Simulation summary

1. Nb₃Ru₇O₂₀ [No. 65]: DFT (r2SCAN) B_0 256 GPa
2. MoGeSi [P4/nmm], (001) surface: DFT (r2SCAN) surface energy σ 1.4 J/m^2
3. MoGa₂O₆ [No. 60]: DFT (r2SCAN) elastic shear modulus 51 GPa, Young's modulus 142 GPa
4. KPdVO4 [P4/n]: r2SCAN+rVV10 calculated band-gap energy 1.6 eV
5. CuAc₂CsTeSe₃ [No. 63]: hybrid DFT (HSE06) calculated direct gap E_g^dir 2.24 eV, calculated E_g (with SOC) 2.09 eV
6. Ti₄Cu₂O₉ [No. 12]: r2SCAN+U volume 13 Å^3/atom
7. Al₃CoZrSc [No. 164]: DFT (r2SCAN) elastic shear modulus 91 GPa, Young's modulus 216 GPa
8. ordered GeSe₀.₈₇₅S₀.₁₂₅ (001) surface [No. 9]: r2SCAN+rVV10 surface energy σ 0.2 J/m^2
9. Tl(IO3)(SeO4) [P21]: r2SCAN+rVV10 formation enthalpy -0.6 eV/atom
10. Ni₇Hf₃ [No. 2]: DFT (r2SCAN) formation enthalpy -0.5 eV/atom
11. Zr₅As₃O [No. 193]: DFT (r2SCAN) B_0 154 GPa
12. Ag₃NaGe₂O₆ [No. 182]: DFT (r2SCAN) (remark: no self-trapped carrier was found) stabilization energy due to electron self-trapping 0.00 eV
13. HfP₂S₆ [No. 146]: DFT (r2SCAN) formation enthalpy -0.8 eV/atom
14. GaTi₂Ge₃ [No. 51]: DFT (r2SCAN) density ρ 6.68 g/cm3, E_compound − E_competing phases 4 meV/atom, cohesion energy 4.42 eV/atom, density of states at the Fermi energy 0.30 per eV per atom
15. B20 nickel monosilicide [No. 198]: DFT (r2SCAN) magnetic moment per atom 0.0 Bohr magnetons per atom
16. ReNb₁₀AlSr₈Tl₄O₄₀ [No. 83]: r2SCANh calculated band-gap energy 1.7 eV
17. LaNiNH2 [P4/mmm]: DFT (r2SCAN) B_0 136 GPa
18. TiS2 [P-3m1]: DFT (r2SCAN) formation enthalpy -1.5 eV/atom; vs experimental value: formation enthalpy = -400.8 kJ/mol (298.15 K)
19. TlSbO3 [R3m]: r2SCAN+rVV10 formation enthalpy -1.4 eV/atom
20. AlCsSi [No. 129]: r2SCAN+rVV10 density ρ 3.72 g/cm3, cohesion energy 3.26 eV/atom, density of states at the Fermi energy 0.167 per eV per atom
21. KLa7Pt2Rh2Te6 [P-3m1]: r2SCAN+rVV10 B_0 60 GPa
22. CaLaMgFeO6 [Pc]: r2SCAN+rVV10 formation enthalpy -2.8 eV/atom
23. GaPtSi (111) surface [No. 216], sites: 2: the study of adsorption in the RPA (on RPBE's orbitals and structures) E_top − E_other for CO (RPA, most favorable other site) -0.14 eV
24. SiO2 [I-42d]: r2SCAN+rVV10 stabilisation energy of the self-trapped hole relative to the delocalised hole 0.82 eV, separation between the STH level and the top of the valence band 2.29 eV